| Crystal | Symmetry | Case | Theory | Remark | Result |
|---|---|---|---|---|---|
| indium gallium oxide (amorphous, 1 In per 1 Ga) | - | O atom (bonded to 4 In and 1 Ga; 3.11 Å from the defect) at an O vacancy holding one H (charge -1; as H on metal; the missing O was bonded to 4 In; nearest metals In at 2.1 Å, In at 2.3 Å, In at 2.3 Å, In at 2.6 Å and Ga at 3.1 Å) | r²SCAN | not checked against measurements; a learned potential made the glass; it may ionize in a larger cell; metals trap two of the electrons, and in HSE06 such forms are almost never as stable as charge +1; without the cell's charged background, about 0.2 eV higher per unit of positive charge; with the core hole its sign may differ | initial-state O 1s binding energy relative to the average for oxygen in the defect-free film -0.42 eV; O 1s BE shift (initial state only, same atom, defective minus pristine) -0.10 eV |
| Nb4N3 | I4/mmm | Cu on Nb's site, the lowest of the inequivalent sites, rich limits set by the pure elements or spontaneous vacancies, ignoring other compounds | RPBE on r2SCAN geometries | not checked against measurements | dissolution energy of Cu from bulk Cu (Nb-rich) 2.16 eV; dissolution energy of Cu from bulk Cu (N-rich) 0.79 eV |
| Al(CH3CH(CH2)CH3)2(EtCp) adsorbed on Al/Ir-terminated IrAl(110) | - | - | optB88-vdW//rev-vdW-DF2 | the same calculation in rev-vdW-DF2 missed its lab check | adsorption energy E_ads (negative = bound) -3.11 eV; formation energy w.r.t. Al(s) + CH4(g) + H2(g) 8.71 eV |
| Si | - | indium substitutional adjacent to a gold substitutional (In_Si–Au_Si), net spin 2 μB at charge 0 and 1 μB at charge -1 | HSE | the spin is unsure | configuration coordinate displacement ΔQ for the 0/-1 transition 2.41 amu^½ Å; largest atomic displacement between the 0 and -1 charge states 0.13 angstrom |
| gas-phase dissociative ionization e⁻ + Mo(NMe2)4 → Mo(NMe2)3 + NMe2⁺ + 2 e⁻ | - | - | ωB97M-V//ωB97X-D3(BJ) | not checked against measurements; a ground state's spin is unsure; the ion is taken intact, though it has a lower isomer | thermochemical onset at 0 K 11.79 eV |
| PtAl2 | Fm-3m | nitrogen in an interstitial position (N_i), under 1 bar of N2, if no compound forms | RPBE on rescaled r2SCAN geometries | not checked against measurements; a lower, broken-up form of the interstitial isn't counted | log₁₀ c_eq (dissolved N atoms per host atom, T = 100 °C) -25.2; log₁₀ c_eq (dissolved N atoms per host atom, T = 400 °C) -15.8; log₁₀ c_eq (dissolved N atoms per host atom, T = 800 °C) -11.3 |
| gaseous Ru(CO)2 | - | name: dicarbonylruthenium | ωB97M-V//ωB97X-D3(BJ) | - | cation energy change on optimisation from the neutral molecule's geometry -0.23 eV; ΔE for anion relaxation from the neutral equilibrium structure -0.34 eV |
| gas-phase DEA reaction CuFCl + e⁻ → CuCl + F⁻ | - | - | CCSD(T)//ωB97X-D3(BJ) | not checked against measurements | thermochemical onset at 0 K 0.00 eV |
| dissociation of adsorbed CH3N(CH2)CHCHN(CH2)CH3 into adsorbed CH3N(CH2)CHCHN(CH2)CH2 and an adsorbed H atom on Ni-terminated δ-Ni2Si(100) (axes b < a < c) | - | - | harmonic transition-state theory on optB88-vdW//rev-vdW-DF2 | the same calculation in rev-vdW-DF2 missed its lab check on barriers | base-10 logarithm of the forward reaction rate constant in s⁻¹ at 200 °C 2.2; base-10 logarithm of the forward reaction rate constant in s⁻¹ at 300 °C 4.1; base-10 logarithm of the forward reaction rate constant in s⁻¹ at 400 °C 5.4; base-10 logarithm of the per-site reverse rate constant in s⁻¹ at 300 °C and unit coverages 8.7 |
| gallium zinc oxide (amorphous, 1 Ga per 2 Zn) | - | Zn atom (bonded to 4 O; 3.82 Å from the defect) at interstitial H (charge +1; as a hydroxyl; nearest metals Ga at 2.4 Å, Zn at 2.4 Å, Zn at 2.4 Å, Zn at 2.7 Å and Zn at 2.9 Å) | r²SCAN | not checked against measurements; a learned potential made the glass; includes a lasting rearrangement of the glass; without the cell's charged background, about 0.2 eV higher per unit of positive charge; with the core hole its sign may differ | initial-state Zn 1s binding energy relative to the average for zinc in the defect-free film -0.02 eV; Zn 1s BE shift (initial state only, same atom, defective minus pristine) -0.16 eV |
| indium gallium oxide (amorphous, 1 In per 5 Ga) | - | O atom (bonded to 1 In and 2 Ga at 1.87 to 2.11 Å) (the lower in coupling of 2 such), defect-free, quenched sample 1 | LAK on r2SCAN geometries | such values missed their lab check; a learned potential made the glass | C_Q (e²qQ/h) of ¹⁷O 4.03 MHz |
| Au | Fm-3m | Nb on Au's site at the coherent twin boundary on (111) | r²SCAN | - | Q_Bader(Nb), site nearest the fault plane 1.57 e; d_NN(Nb), site closest to fault plane 2.881 angstrom; net atomic charge of Nb from Bader analysis, far from the fault 1.56 e; Nb nearest-neighbour distance far from the fault plane 2.88 angstrom; relaxation volume far from the fault 0.3 Å³ |
| CoCp(CO)2 adsorbed on fluorinated β-Ga2O3(010), with 2.9 terminal F and 8.7 bridging F per nm² | - | coverage 0.73 per nm², intact | r2SCAN+rVV10 | the surface is metastable, as it has a lower form; a bond of the surface opens | Bader net charge on the adsorbed molecule or its fragments 0.65 e; ΔE_vac on adsorption -1.46 eV |
| MgO | - | lithium in an interstitial position (Li_i), charge +1, no free-carrier scattering | r2SCAN + T-matrix and Boltzmann transport | this method missed its lab check on dopants that give free carriers; the defect's scattering is probably a little low | defect concentration n_d that lowers κ_L by 10% at 300 K 3.9e+19 cm^-3; defect concentration n_d that lowers κ_L by 50% at 300 K 6.3e+20 cm^-3 |
| non-crystalline In–Ga–Zn oxide with [In]:[Ga]:[Zn] = 1:3:6 | - | Ga atom (bonded to 4 O; 2.40 Å from the defect) at interstitial H (charge -1; as H on metal; nearest metals Zn at 1.6 Å, Ga at 2.4 Å, Zn at 2.8 Å, Zn at 2.9 Å and Zn at 3.0 Å) | LAK on r2SCAN geometries | such values missed their lab check; a learned potential made the glass; usually not the lowest form at this charge; the sign means little, as η is near 1 | ⁷¹Ga QCC (C_Q) -17.9 MHz |
| amorphous InGaZnO4 cooled from the melt at 3 K/ps | - | nearest metal to an H on metal at an O vacancy holding one H (charge +1) | HSE06 on r2SCAN geometries | such values missed their lab check; a learned potential made the glass; some sites include a lasting rearrangement of the glass | site-averaged magnitude of the ⁶⁷Zn NMR quadrupolar coupling C_Q (7 such Zn sites) 22.8 MHz; smallest magnitude of C_Q = e²qQ/h for ⁶⁷Zn among 7 sites where the species is Zn 9.7 MHz; maximum magnitude of the ⁶⁷Zn quadrupolar coupling constant C_Q over 7 sites where that atom is Zn 31.1 MHz; 1σ dispersion in the magnitude of C_Q (e²qQ/h) for ⁶⁷Zn over 7 zinc sites 7.4 MHz |